Calculations on Pr$_{2}$Ni$_{3}$Ge$_{5}$ [Ibam] with r2SCAN meta-GGA yield a second-order elastic constant C$_{11}$ of 199 GPa, a second-order elastic constant C$_{12}$ of 86.0 GPa, a second-order elastic constant C$_{13}$ of 76.3 GPa, a second-order elastic constant C$_{22}$ of 176 GPa, a second-order elastic constant C$_{23}$ of 69.3 GPa and a second-order elastic constant C$_{33}$ of 184 GPa.
Calculations on RbH2PO2 [Pnma] with r2SCAN meta-GGA yield a second-order elastic constant C$_{44}$ of 5.8 GPa, a second-order elastic constant C$_{55}$ of 4.4 GPa and a second-order elastic constant C$_{66}$ of 3.6 GPa.